DFT results

ZnFeSnO$_{4}$ (P4$_{1}$22) by r²SCAN+U -> mean Bader basin volume (Zn) 8.8 Å³, mean Bader basin volume (Fe) 12.2 Å³, mean Bader basin volume (Sn) 9.8 Å³, mean Bader basin volume (O) 13.1 Å³
NaCa$_{3}$Mg$_{3}$FeSi$_{8}$O$_{24}$ (P2) by r²SCAN+U -> magnetisation 0.13 T
Mg$_{2}$Au$_{5}$ (C2/c) by r2SCAN -> interband ε2 (3 eV) 5.7, interband ε2 (5 eV) 4.3
K$_{3}$AsO$_{3}$S (R3c) by r2SCAN -> mean Bader basin volume (K) 21.2 Å³, mean Bader basin volume (As) 9.6 Å³, mean Bader basin volume (O) 19.1 Å³, mean Bader basin volume (S) 39.0 Å³
K$_{3}$WN$_{3}$ (Cmcm) by r2SCAN -> mean Bader basin volume (K) 21.1 Å³, mean Bader basin volume (W) 13.1 Å³, mean Bader basin volume (N) 20.8 Å³
Ba$_{6}$As$_{3}$P (P2$_{1}$/c) by r²SCAN+rVV10 shifted to the HSE06 gap -> refractive index at 589 nm (at 9° from a) 3.43, refractive index at 589 nm (nearly perpendicular to the ab plane) 3.57, refractive index at 589 nm (along b) 3.74
C$_{6}$H$_{8}$N$_{2}$O$_{4}$S (P2$_{1}$/m) by r²SCAN+rVV10 -> gap slope with pressure -43.2 meV/GPa, calculated gap slope with log volume 0.64 eV, calculated least direct gap slope with log volume 0.19 eV, hydrostatic bulk modulus 14.8 GPa
Ti2PS2 (R-3m) by r²SCAN+rVV10 -> interband ε2 (0.5 eV) 19, interband ε2 (0.75 eV) 21, interband ε2 (1 eV) 22, interband ε2 (1.25 eV) 15, interband ε2 (1.5 eV) 11, interband ε2 (2 eV) 10
LaRh$_{2}$GeN (Cmcm) by r2SCAN -> mean Bader charge (La) 1.73 e, mean Bader charge (Rh) -0.27 e, mean Bader charge (Ge) 0.18 e, mean Bader charge (N) -1.37 e
Hf$_{2}$Nb$_{4}$C$_{3}$P$_{3}$ (C2/c) by r2SCAN -> mean Bader charge (Hf) 1.86 e, mean Bader charge (Nb) 1.56 e, mean Bader charge (C) -1.95 e, mean Bader charge (P) -1.37 e
NaCmI4 (P-1) by r²SCAN+rVV10 -> net moment 0.00 μB per formula unit
RbTl$_{2}$PbBr$_{5}$ (Immm) by r²SCAN+rVV10 -> mean Bader charge (Rb) 0.91 e, mean Bader charge (Tl) 0.70 e, mean Bader charge (Pb) 1.16 e, mean Bader charge (Br) -0.69 e
Pb$_{2}$Hg$_{4}$O(NO$_{3}$)$_{6}$ (Fd$\bar{3}$m) by r2SCAN -> mean electron mass 0.52 m_e
RuGe (Pnma) by r2SCAN -> interband ε2 (0.5 eV) 22, interband ε2 (0.75 eV) 16, interband ε2 (1 eV) 19, interband ε2 (1.25 eV) 22, interband ε2 (1.5 eV) 21, interband ε2 (2 eV) 19
SrPtSnGe$_{2}$ (I4mm) by r2SCAN -> nearest neighbours (Pt–Ge) 2.52 Å, nearest neighbours (Pt–Sn) 2.64 Å, nearest neighbours (Sr–Sn) 3.46 Å
Na$_{5}$NbS$_{4}$Cl$_{2}$ (Amm2) by r²SCAN+rVV10 -> mean electron mass 1.60 m_e